First-principles data

wurtzite BeTe was studied in r2SCAN meta-GGA (remark: signs depend on the cell's orientation), where its linear electrooptic coefficient r33 (ionic term) equals 1.00 pm/V, its linear electrooptic coefficient r13 (ionic term) equals -0.30 pm/V and its linear electrooptic coefficient r51 (ionic term) equals -0.29 pm/V. Within r2SCAN meta-GGA, Ga2AlN3 (Imm2) (remark: signs depend on the cell's orientation) is found to have a linear electrooptic coefficient r23 (ionic term) of -0.72 pm/V, a linear electrooptic coefficient r51 (ionic term) of 0.69 pm/V, a linear electrooptic coefficient r42 (ionic term) of -0.70 pm/V, a linear electrooptic coefficient r13 (ionic term) of 0.63 pm/V and a linear electrooptic coefficient r33 (ionic term) of -0.02 pm/V. Within r2SCAN meta-GGA, 10H-SiC (#156) (remark: signs depend on the cell's orientation) is found to have a linear electrooptic coefficient r33 (ionic term) of 0.68 pm/V.